First-principles data

At the r²SCAN level, pyrochlore Gd2Hf2O7 shows a lowest optical phonon frequency of 35 cm⁻¹.